{"formula": "Ga4Cr2O9", "sg": "P-3c1", "case": "temperature: 300", "xc": "Boltzmann equation in r2SCAN", "mean phonon Γ/ω at 300 K (r2SCAN BTE) [%]": 1.44, "off-diagonal share of the lattice thermal conductivity at 300 K from r2SCAN Boltzmann transport [%]": 4.61}
{"formula": "cubic GaMg3", "sg": "Pm-3m", "xc": "r2SCAN", "ΔH_f [eV/atom]": -0.08}
{"formula": "cubic ReYBa2O6", "sg": "Fm-3m", "xc": "Meep, on r2SCAN", "WGP extinction ratio at 365 nm [dB]": 2.8, "transmission of the wire grid at 365 nm [%]": 91}
{"formula": "monoclinic VZrO4", "sg": "P2/c", "xc": "r2SCAN, with HSE06's ε∞", "static relative permittivity": 24.9}